Computed values

Q: What does r2SCAN give for an O atom (bonded to 1 In, 1 Ga and 1 Zn; 3.92 Å from the defect) at interstitial H (charge +1; as a hydroxyl; nearest metals Ga at 2.5 Å, Ga at 2.7 Å, In at 2.8 Å, Ga at 3.3 Å and Ga at 3.9 Å) in low-density a-InGaZnO₄ (ρ = 4.75 g/cm³) (remark: such values missed their lab check; a learned potential made the glass; includes a lasting rearrangement of the glass)?
A: The C_Q(¹⁷O) is 6.38 MHz and the electric field gradient asymmetry parameter is 0.24.